Calculations on Lu3Ge4 (space group Cmcm, No. 63) (crystal structure from r²SCAN, cell edges a, b, c in order of increasing length) with PBEsol yield a product of bulk resistivity and electron mean free path for current along a, with constant mean free path of 21.6 ×10⁻¹⁶ Ω m², a ρλ along the b axis at constant λ of 33.9 ×10⁻¹⁶ Ω m², a ρ₀λ product along c (constant mean free path approximation) of 25.5 ×10⁻¹⁶ Ω m² and a ρ×λ figure of merit (constant mean free path, from the isotropic average of the conductivity tensor) of 26.1 ×10⁻¹⁶ Ω m². Calculations on Cu3Al (space group Pmmn) (r2SCAN structure, axes a < c < b) with HSE06 yield a product of bulk resistivity and electron mean free path for current along a, with constant mean free path of 6.71 ×10⁻¹⁶ Ω m², a ρλ along the b axis at constant λ of 8.51 ×10⁻¹⁶ Ω m², a ρ₀λ product along c (constant mean free path approximation) of 7.92 ×10⁻¹⁶ Ω m² and a ρ×λ figure of merit (constant mean free path, from the isotropic average of the conductivity tensor) of 7.64 ×10⁻¹⁶ Ω m².